F1 Ge1 N1 Sn1 Sr6 [F-43m]
functional: PBEsol
heat of formation: -1.17 eV atom⁻¹

tetragonal YCuZnAl<sub>2</sub> [I4mm]
functional: PET-MAD-S 1.6 (machine-learned potential)
heat of formation: -0.49 eV atom⁻¹